With HSE06+D3(BJ), we obtain for a Mo vacancy near the interface of amorphous HfO2 on monolayer MoS2 (3.1 Å into the monolayer MoS2 from interface 2, at a site bonded to 6 S) (remark: one site in one model; the carrier is trapped on other atoms nearby; not converged with the cell's size; this method missed its lab check) a vertical -1 → -2 transition level above the valence band maximum of monolayer MoS$_2$ of 1.68 eV, a relaxation energy after the vertical transition from charge -1 to -2 of 0.23 eV, a vertical -2 → -1 transition level above the valence band maximum of monolayer MoS$_2$ of 1.24 eV, a relaxation energy after the vertical transition from charge -2 to -1 of 0.22 eV and a ΔQ between the relaxed geometries of charge states -1 and -2 of 1.9 amu^½ Å.